DFT results

| crystal | space group | system | functional | result |
|---|---|---|---|---|
| CuAu-type NbIr | - | -1% uniaxial strain along [100] | hybrid DFT (HSE06) | DOS near EF (about ±0.2 eV) 0.664 states/eV per atom; mean Fermi velocity ⟨vF⟩ 7.401 10⁵ m/s |
| tetragonal YCuSn | No. 129 | - | HISS+SOC | DOS near EF (about ±0.2 eV) 0.202 states/eV per atom |
| TaNb2Pd3 | P4/mmm | - | vdW-DF-cx | DOS near EF (about ±0.2 eV) 0.813 states/eV per atom |
| CsCl-type rhodium aluminide | - | -3% biaxial strain in the (110) plane, other dimensions held | rev-vdW-DF2 | DOS near EF (about ±0.2 eV) 0.276 states/eV per atom; mean Fermi velocity ⟨vF⟩ 5.540 10⁵ m/s; strain energy per atom 38.74 meV/atom; mean in-plane stress σ∥ (positive = tensile) -16.71 GPa |
| Y3Au2Si | P4/mmm | on the lattice of Y3Au2Ga | DFT (r2SCAN) | DOS near EF (about ±0.2 eV) 0.608 states/eV per atom; isotropically averaged Drude plasma energy 4.331 eV; bare in-plane plasma frequency ωp,ab 4.640 eV; Drude plasma frequency for light polarized along c 3.635 eV; direction-averaged ρλ 15.81 10⁻¹⁶ Ω m²; ρλ figure of merit for basal-plane transport 13.34 10⁻¹⁶ Ω m² |
| NiGe | P213 | on the lattice of NiSi | DFT (PBEsol) | DOS near EF (about ±0.2 eV) 0.344 states/eV per atom |
| tetragonal LaScAs | No. 129 | - | WC | DOS near EF (about ±0.2 eV) 1.303 states/eV per atom |
| Co2AlGe2 | P-3m1 | - | rSCAN | DOS near EF (about ±0.2 eV) 0.374 states/eV per atom |
| tetragonal Mn2IrGe | No. 123 | - | DFT (r2SCAN) | DOS near EF (about ±0.2 eV) 0.410 states/eV per atom; mean Fermi velocity ⟨vF⟩ 4.487 10⁵ m/s; spin polarization near EF -31.96 %; maximum spin magnetic moment on a single atom 3.706 μ_B |
| trigonal Zr2S | No. 164 | - | GFN1-xTB (tight binding) | DOS near EF (about ±0.2 eV) 3.637 states/eV per atom; mean Fermi velocity ⟨vF⟩ 0.640 10⁵ m/s |
| 1T-silicon ditelluride | - | +1.2% biaxial strain in the (0001) plane | r²SCAN+rVV10 | DOS near EF (about ±0.2 eV) 0.423 states/eV per atom; mean Fermi velocity ⟨vF⟩ 4.640 10⁵ m/s; strain energy per atom 3.363 meV/atom; mean in-plane stress σ∥ (positive = tensile) 1.530 GPa |
| CrB-type vanadium monoboride | No. 63 | - | MGGAC | DOS near EF (about ±0.2 eV) 0.278 states/eV per atom; mean Fermi velocity ⟨vF⟩ 4.097 10⁵ m/s |